Calculated properties

TiMnGa2 (space group P4/mmm) | r²SCAN | ε2^inter(3 eV) 13 | ε2^inter(5 eV) 12
BaAu6Al (space group P4/mmm) | r²SCAN | ε2^inter(0.5 eV) 77 | ε2^inter(0.75 eV) 69 | ε2^inter(1 eV) 37 | ε2^inter(1.25 eV) 23 | ε2^inter(1.5 eV) 15 | ε2^inter(2 eV) 9.6
hexagonal Al3 Hf4 (space group P6/mmm) | r²SCAN | ε2^inter(0.5 eV) 34 | ε2^inter(0.75 eV) 50 | ε2^inter(1 eV) 51 | ε2^inter(1.25 eV) 39 | ε2^inter(1.5 eV) 33 | ε2^inter(2 eV) 29
tetragonal Al4 Ge1 Pd3 Sr2 (space group P-4m2) | r²SCAN | ε2^inter(0.5 eV) 72 | ε2^inter(0.75 eV) 40 | ε2^inter(1 eV) 37 | ε2^inter(1.25 eV) 30 | ε2^inter(1.5 eV) 22 | ε2^inter(2 eV) 17
hexagonal B1 Co4 Tb1 (space group P6/mmm) | r²SCAN | ε2^inter(3 eV) 14 | ε2^inter(5 eV) 6.8
hexagonal Hf6 Rh1 Sb2 (space group P-62m) | r²SCAN | ε2^inter(0.5 eV) 35 | ε2^inter(0.75 eV) 34 | ε2^inter(1 eV) 26 | ε2^inter(1.25 eV) 26 | ε2^inter(1.5 eV) 31 | ε2^inter(2 eV) 21
tetragonal Ag1 Au1 In1 (space group I4mm) | r²SCAN | ε2^inter(0.5 eV) 23 | ε2^inter(0.75 eV) 49 | ε2^inter(1 eV) 41 | ε2^inter(1.25 eV) 26 | ε2^inter(1.5 eV) 17 | ε2^inter(2 eV) 9.3
TiRu3Al2 (space group P4/mmm) | r²SCAN | ε2^inter(0.5 eV) 32 | ε2^inter(0.75 eV) 17 | ε2^inter(1 eV) 11 | ε2^inter(1.25 eV) 6.8 | ε2^inter(1.5 eV) 5.0 | ε2^inter(2 eV) 11
tetragonal Fe1 Ni1 P1 (space group P4/nmm) | r²SCAN | ε2^inter(0.5 eV) 38 | ε2^inter(0.75 eV) 29 | ε2^inter(1 eV) 32 | ε2^inter(1.25 eV) 27 | ε2^inter(1.5 eV) 26 | ε2^inter(2 eV) 23
tetragonal Ag1 Mg14 Sn1 (space group P4/mmm) | r²SCAN | ε2^inter(0.5 eV) 184 | ε2^inter(0.75 eV) 96 | ε2^inter(1 eV) 58 | ε2^inter(1.25 eV) 34 | ε2^inter(1.5 eV) 24 | ε2^inter(2 eV) 12
Ni2AsS2 (space group P63/mmc) | r2SCAN+rVV10 | ε2^inter(3 eV) 14 | ε2^inter(5 eV) 4.9
monoclinic C1 O1 S2 Sc4 (space group P2/m) | r²SCAN | ε2^inter(3 eV) 5.0 | ε2^inter(5 eV) 6.1
monoclinic In1 Pd4 (space group C2/m) | r²SCAN | ε2^inter(0.5 eV) 66 | ε2^inter(0.75 eV) 60 | ε2^inter(1 eV) 45 | ε2^inter(1.25 eV) 32 | ε2^inter(1.5 eV) 25 | ε2^inter(2 eV) 16
TaBS (space group R-3m) | r2SCAN+rVV10 | ε2^inter(3 eV) 12 | ε2^inter(5 eV) 11
rhombohedral B1 Mg1 (space group R-3m) | r²SCAN | ε2^inter(0.5 eV) 21 | ε2^inter(0.75 eV) 28 | ε2^inter(1 eV) 43 | ε2^inter(1.25 eV) 39 | ε2^inter(1.5 eV) 16 | ε2^inter(2 eV) 6.6
orthorhombic Ge4 Hf1 Ni4 Zr2 (space group Immm) | r²SCAN | ε2^inter(3 eV) 14 | ε2^inter(5 eV) 12
rhombohedral Au2 Sr4 Zn1 (space group R-3m) | r²SCAN | ε2^inter(3 eV) 8.9 | ε2^inter(5 eV) 3.3
tetragonal Ag2 La1 Mg9 (space group I4_1/amd) | r²SCAN | ε2^inter(0.5 eV) 100 | ε2^inter(0.75 eV) 75 | ε2^inter(1 eV) 57 | ε2^inter(1.25 eV) 43 | ε2^inter(1.5 eV) 37 | ε2^inter(2 eV) 15
cubic N1 Zn1 Zr3 (space group Pm-3m) | r²SCAN | ε2^inter(0.5 eV) 15 | ε2^inter(0.75 eV) 30 | ε2^inter(1 eV) 27 | ε2^inter(1.25 eV) 25 | ε2^inter(1.5 eV) 20 | ε2^inter(2 eV) 25
hexagonal ordered BaPdSb0.5As0.5 (space group P-6m2) | r2SCAN+rVV10 | ε2^inter(0.5 eV) 6.1 | ε2^inter(0.75 eV) 11 | ε2^inter(1 eV) 21 | ε2^inter(1.25 eV) 6.8 | ε2^inter(1.5 eV) 4.9 | ε2^inter(2 eV) 9.5
EuGdMg2 (space group P4/mmm) | r²SCAN | ε2^inter(0.5 eV) 54 | ε2^inter(0.75 eV) 32 | ε2^inter(1 eV) 24 | ε2^inter(1.25 eV) 21 | ε2^inter(1.5 eV) 18 | ε2^inter(2 eV) 12
orthorhombic Hf1 Ru2 Sc2 (space group Cmmm) | r²SCAN | ε2^inter(3 eV) 14 | ε2^inter(5 eV) 11
Y2In (space group P63/mmc) | r²SCAN | ε2^inter(0.5 eV) 22 | ε2^inter(0.75 eV) 19 | ε2^inter(1 eV) 27 | ε2^inter(1.25 eV) 29 | ε2^inter(1.5 eV) 22 | ε2^inter(2 eV) 15
trigonal Co3 Ti2 V1 (space group P-3m1) | r²SCAN | ε2^inter(3 eV) 32 | ε2^inter(5 eV) 11
SrAg4Au2 (space group Cmmm) | r²SCAN | ε2^inter(0.5 eV) 71 | ε2^inter(0.75 eV) 32 | ε2^inter(1 eV) 17 | ε2^inter(1.25 eV) 14 | ε2^inter(1.5 eV) 17 | ε2^inter(2 eV) 11
tetragonal Cr2 Ho1 Si2 (space group I4/mmm) | r²SCAN | ε2^inter(0.5 eV) 8.1 | ε2^inter(0.75 eV) 27 | ε2^inter(1 eV) 24 | ε2^inter(1.25 eV) 18 | ε2^inter(1.5 eV) 12 | ε2^inter(2 eV) 29
tetragonal Au1 Mo1 Pd1 (space group I4mm) | r²SCAN | ε2^inter(3 eV) 16 | ε2^inter(5 eV) 8.5
tetragonal Ag1 Ca4 Mg3 (space group P4/mmm) | r²SCAN | ε2^inter(3 eV) 4.9 | ε2^inter(5 eV) 2.2
tetragonal C2 N1 Zr3 (space group I4/mmm) | r²SCAN | ε2^inter(3 eV) 8.9 | ε2^inter(5 eV) 11
monoclinic Cu2 Sb1 Se3 (space group C2/m) | r2SCAN+rVV10 | ε2^inter(0.5 eV) 31 | ε2^inter(0.75 eV) 13 | ε2^inter(1 eV) 5.5 | ε2^inter(1.25 eV) 3.4 | ε2^inter(1.5 eV) 2.3 | ε2^inter(2 eV) 6.9
TaNb3Se2 (space group C2/m) | r²SCAN | ε2^inter(3 eV) 15 | ε2^inter(5 eV) 11
tetragonal ordered CuTe0.25Se0.5S0.25 (space group I-4) | r²SCAN | ε2^inter(3 eV) 2.2 | ε2^inter(5 eV) 3.0